First-principles data

## bare zinc-blende ZnS(110), intact adsorbed acetylacetone (enol), surface concentration Γ = 0.82 nm⁻²
r2SCAN on r2SCAN+rVV10 geometries results
ΔE$_{vac}$ (adsorbate-covered minus adsorbate-free surface): -1.42 eV

## gas-phase oxidative addition CuCp + CH3OH → CuH(CH3O)Cp
transition-state theory with Eckart tunneling on PBE0-D3(BJ)//ωB97X-D3(BJ) results
remark: the same calculation in ωB97M-V missed its lab check on rates; may be far slower at low pressure
log10 of the high-pressure-limit rate constant (cm³ molecule⁻¹ s⁻¹) at 100 °C: -23.8
log10 of the high-pressure-limit rate constant (cm³ molecule⁻¹ s⁻¹) at 200 °C: -21.6
log10 of the high-pressure-limit rate constant (cm³ molecule⁻¹ s⁻¹) at 300 °C: -20.2
log10 of the high-pressure-limit rate constant (cm³ molecule⁻¹ s⁻¹) at 400 °C: -19.1